Computed values

Crystal  System  Theory  Remark  Size of the quadrupole coupling C_Q of ¹⁷O (mean over 32 sites) [MHz]  Size of the quadrupole coupling C_Q of ¹⁷O (lowest of 32 sites) [MHz]  Size of the quadrupole coupling C_Q of ¹⁷O (highest of 32 sites) [MHz]  Scatter (1σ) of the size of the quadrupole coupling C_Q of ¹⁷O (over 32 sites) [MHz]  Size of the quadrupole coupling C_Q of ¹⁷O (mean over the 6 sites where it's bonded to 2 In and 1 Zn) [MHz]  Size of the quadrupole coupling C_Q of ¹⁷O (mean over the 4 sites where it's bonded to 1 In and 1 Ga) [MHz]
amorphous InGaZnO4 generated with a cooling rate of 270 K/ps  hydroxyl's O at interstitial H (charge +1)  r2SCAN  such values missed their lab check; a learned potential made the glass; some sites include a lasting rearrangement of the glass  5.56  2.76  7.03  0.97  5.35  6.27